Compound	Symmetry	Case	experimental value	Functional	Theoretical band gap [eV]
H5NCl2	Imm2, No. 44	[010]–[001] shear strain: +3.6%	-	HSE06+D3	6.8
Ti5C4N	Immm, No. 71	+1.5% biaxial strain parallel to (010)	-	DFT-PBEsol	0.0
α-caesium perrhenate	-	at 4 GPa	-	r2SCAN0	6.7
InBi (indium monobismuthide)	P42/mnm, No. 136	-	-	DFT (LDA)	0.0
Ti2PtNiSi2	R3m, No. 160	uniaxial strain ∥ [11-20]: +2.4%	-	HSE12s	1.0
HfSn2TiS8	C2/m, No. 12	+3.6% biaxial strain parallel to (001)	-	hybrid DFT (HSE06)	0.6
Pb4SnSTe4	I4mm, No. 107	-	-	HISS	0.6
Pt4NiCu3	P4/mmm	-1.5% uniaxial strain along [100]	-	hybrid DFT (HSE06)	0.0
CaFe2BiO6	R3, No. 146	antiferromagnetic order between adjacent (0001) planes	-	hybrid DFT (HSE06)	0.0
CeCu2Si2	I4/mmm, No. 139	-	band gap 0 eV (a metal, no gap)	hybrid DFT (HSE06)	0.0
Sc8BiSbTe6	Fmm2	+2% uniaxial strain along [010]	-	HISS	0.0
BaSr3Zr4O12	P-42m, No. 111	-	-	GLLB-SC	6.6
LaPdSb	P63/mmc, No. 194	-	-	DFT-PBEsol	0.0
TiVGe2	Pmm2, No. 25	+3% biaxial (100) strain at constant perpendicular cell length	-	LAK	0.0
IrCuAl2	Cmme, No. 67	-	-	r2SCAN+rVV10	0.0
C7H5As	Pc, No. 7	-	-	r2SCAN+D3(BJ)-ATM	2.5
V3SnO8	P2, No. 3	+2.25% biaxial strain parallel to (100)	-	DFT (r2SCAN)	0.0
Mg3Cd3S4Se2	P3m1, No. 156	+1.5% biaxial strain parallel to (0001)	-	GAM	1.4
VMn2Si	P4/mmm, No. 123	-	-	WC	0.0
NbCrPt6	P-6m2, No. 187	-	-	hybrid DFT (HSE06)	0.0
V9Re4	R-3m, No. 166	-	-	hybrid DFT (HSE06)	0.0
Bi2O2Se	I4/mmm	-	-	LAK	0.9
Pb6Cd4Se4TeS5	Pm, No. 6	-4.5% [100] uniaxial strain, lateral dimensions fixed	-	hybrid DFT (HSE06)	0.7
Ba2Sr2Se3Te	I4/mmm, No. 139	at 6 GPa	-	DFT (LDA)	1.6